Calculated properties

formula & symmetry & system & theory & remark & result \\
\hline
Ni & Fm-3m & interstitial P, ferromagnetic, under 1 bar each of PH3 and H2, if no compound forms & PBEsol on rescaled RPBE geometries & not checked against measurements & log₁₀ c$_{eq}$ (dissolved P atoms per host atom, T = 100 °C) -14.5; log₁₀ c$_{eq}$ (dissolved P atoms per host atom, T = 400 °C) -7.9; log₁₀ c$_{eq}$ (dissolved P atoms per host atom, T = 800 °C) -4.6 \\
Mg at the Σ13 (431)[$\bar{1}$11] STGB in fcc Cu & - & energetically preferred site, 0.98 nm² of boundary area per solute atom & r²SCAN & - & shortest Mg-Cu distance from the solute 2.59 Å; q$_{Bader}$ of the Mg solute 1.59 e; Voronoi volume V$_{V}$ of solute Mg 14.7 Å³ \\
baddeleyite-type hafnium oxide & - & F$_{\mathrm{O}}$-Ti$_{\mathrm{Hf}}$ pair, charge 0, spin 1/2, on the O site with 3 Hf at a mean 2.08 Å, about C1 symmetry, nucleus: Ti with 6 O at 2.00 to 2.32 Å and 1 F at 2.21 Å, part of the defect and with the most spin & r²SCAN on HSE06 geometries & transition-metal guests' couplings missed their lab check; the orbital term is left out, and may be large; in a test radical the isotropic part was over 25% off the all-electron value & dipolar hyperfine constant T for ⁴⁷Ti (A∥ = a$_{iso}$ + 2T) 16.8 MHz \\
fragmentation of surface-bound Rh(CH$_{2}$CHCH$_{2}$)$_{3}$ into surface-bound Rh(CH$_{2}$CHCH$_{2}$)$_{2}$ and CH$_{2}$CHCH$_{2}$ on the (111) face of rhodium initially covered by 1.9 CH$_{2}$CHCH$_{2}$/nm² & - & slab cell with a surface area of 1.57 nm² & optB88-vdW//rev-vdW-DF2 & the same calculation in rev-vdW-DF2 missed its lab check on clean surfaces' barriers; the barrier may be far too high, as the path may not begin at the reactant's lowest pose; any barrier to entering the layer is left out; DFT didn't follow the whole path & E$_{TS}$ relative to the gas-phase reactant -0.95 eV \\
O vacancy in the interfacial region between an amorphous Al$_{2}$O$_{3}$ film and the ZnO(11$\bar{2}$0) substrate & - & 5.5 Å into the ZnO from interface 1, total charge 0, reaction: the O vacancy + H2 → 2 H on its cations & HSE06 & one path at one site in one model; not checked against measurements & barrier for the forward reaction 0.51 eV; barrier height for the reverse reaction 1.62 eV; E$_{FS}$ − E$_{IS}$ -1.11 eV \\
conversion of [Hf(C$_{2}$H$_{3}$O$_{2}$)(OH)$_{5}$]²⁻ and C$_{2}$H$_{4}$O$_{2}$ to [Hf(C$_{2}$H$_{3}$O$_{2}$)$_{2}$(OH)$_{4}$]²⁻ and H$_{2}$O in the aqueous phase & - & ligand, in any protonation state: acetate & ωB97M-V/C-PCM//B3LYP-D4 with no outer waters & not checked against measurements, and ωB97M-V/SMD's mean absolute error on binding constants is 9.3 log units & decadic logarithm of K$_{eq}$ at 25 °C 5.8 \\
amorphous GeSe2 & - & one CO2 molecule, at one cell's lowest site, centred 3.15 Å from the nearest atom of the undisturbed glass, closest contact C to Se 3.34 Å & r²SCAN on r²SCAN+rVV10 geometries & not checked against measurements; a learned potential made the glass & solution energy E$_{sol}$ (gas-phase reference, negative = bound) -0.09 eV \\
amorphous In-Ga-Zn oxide (In:Ga:Zn = 2:1:2) & - & In atom (with a share of the trapped electrons; neighbours O at 2.22, 2.26, 2.32 and 2.35 Å; nearest metal Zn at 2.97 Å; 1.72 Å from the defect) at an O vacancy (charge 0; the missing O was bonded to 3 In and 1 Zn; nearest metals In at 1.7 Å, Zn at 1.8 Å, In at 2.1 Å, In at 2.6 Å and Zn at 3.5 Å) & r²SCAN & a learned potential made the glass & Δn$_{s}$ in the atomic sphere relative to the same atom without the defect 0.15 \\